Crystal & System & Functional & Electronic work function (eWF) [eV] \\
\hline
clean Ru(0001) surface & full inhibitor layer of CF3C2H4SH (bound by CF3C2H4SH → C3H4SF3* + ½ H2), in-plane cell area 1.57 nm², areal density of 5.7 molecules/nm² & r²SCAN+rVV10 & 5.23 \\